First-principles data

* single-silanol-terminated (101) surface of α-cristobalite SiO2 with a hydroxyl density of 4.9 nm⁻², etch step (*O)3SiCl + HF(g) → (*O)3SiF + HCl(g) (HF replacing Cl), 1.63 nm² cell: RPBE//r²SCAN+rVV10 (remark: r2SCAN+rVV10 missed its lab check on barriers; a higher saddle may lie on the way) E(TS) − E(adsorbed reactants) 1.80 eV, ΔE‡ measured from the separated reactants 1.39 eV, Ea,rev (from adsorbed products) 2.05 eV